{"compound": "one chlorine atom introduced into the amorphous Ru37Ta37N26 structure", "system": "in one cell, at the highest saddle of the easiest endless path, with nearby atoms Ru 2.23, Ru 2.26, Ta 2.37, Ta 2.40, Ru 2.48, Ta 2.90 Å away, without zero-point energy", "method": "r2SCAN", "remark": "not checked against measurements; a most stable site has a host atom moved to another place, and a lower one may have been missed; an unconverged hop may be higher; for H in metallic glasses such barriers are mostly above the measured ones; a learned potential made the glass", "diffusion energy barrier [eV]": 3.27}
{"compound": "one boron atom introduced into the amorphous TiN structure", "system": "in one cell, at the highest saddle of the easiest endless path, with nearby atoms N 1.43, Ti 2.33, Ti 2.36, Ti 2.38, Ti 2.38, Ti 2.76, Ti 2.84 Å away, without zero-point energy", "method": "PBEsol on rescaled r²SCAN geometries", "remark": "not checked against measurements; the glass itself settled at a site, which makes this unsure; a most stable site has a host atom moved to another place, and a lower one may have been missed; an unconverged hop may be higher; for H in metallic glasses such barriers are mostly above the measured ones; a learned potential made the glass", "diffusion energy barrier [eV]": 1.91}